Calculated properties

formula & space group & method & remark & heat of formation [eV atom⁻¹] \\
\hline
KNaYScS4 & P2/m & r2SCAN+D3(BJ) & - & -2.2 \\
Ca4MgZnO6 & C2/m & MACE-MPA-0 (machine-learned potential) & - & -2.7 \\
Ta4GaSiN2 & P-6m2 & MS2 & doubtful: it includes the strain energy of another functional's geometry & -0.6 \\
intermetallic TiRh$_{4}$Pt & F$\bar{4}$3m & r²SCAN & - & -0.1 \\
intermetallic Zr$_{8}$AgAuIn$_{2}$ & C2/m & HSE06 & - & -0.2 \\
YGaO3 & R-3c & MACE-MPA-0+D3(BJ) (machine-learned potential) & - & -2.9 \\
TiSi4C5 & R3m & AM05 & doubtful: it includes the strain energy of another functional's geometry & -0.2 \\
Cs$_{2}$CaI$_{4}$ (cesium calcium iodide) & I4/mmm & LDA & doubtful: it includes the strain energy of another functional's geometry & -1.9 \\
CrFeCoSi (chromium iron cobalt silicide) & F$\bar{4}$3m & RPA@PBEsol & doubtful: it includes the strain energy of another functional's geometry & -0.2 \\
Ba4MgAl & P4/mmm & HSE06 & - & -0.1 \\
YWO$_{4}$ (yttrium tungsten oxide) & C2/c & OFR2 & doubtful: it includes the strain energy of another functional's geometry & -2.8 \\
ScAuO$_{2}$ (scandium gold oxide) & P6$_{3}$/mmc & N12 & - & -2.2 \\
intermetallic TiIr$_{5}$ & Cmmm & LDA & doubtful: it includes the strain energy of another functional's geometry & -0.5 \\
intermetallic LaIn & Cmcm & LDA & doubtful: it includes the strain energy of another functional's geometry & -0.4 \\
SnPtSe$_{4}$ (tin platinum selenide) & Imma & PBEsol & - & -0.4 \\
SiGe$_{5}$P$_{8}$ & Cc & r²SCAN & - & 0.1 \\
Al4AsSb3 & I-42m & HSE06 & - & -0.4 \\
intermetallic Ca$_{2}$AgAu$_{5}$Ga$_{4}$ & Immm & PET-MAD-S 1.6 (machine-learned potential) & - & -0.5 \\
CuGaSeS & Cc & HSE06 & - & -0.7 \\
BaSrCu$_{2}$S$_{2}$F$_{2}$ & P4mm & PET-MAD-S 1.6 (machine-learned potential) & - & -2.3 \\
intermetallic ZrTaIr$_{2}$ & Pm & r²SCAN & - & -0.8 \\
Al5As2Bi3 & R3m & PBEsol & - & 0.0 \\
Al$_{4}$NAsSb$_{2}$ & R3m & LDA & - & -0.2 \\
NiAgIn & F-43m & PBEsol & - & 0.1 \\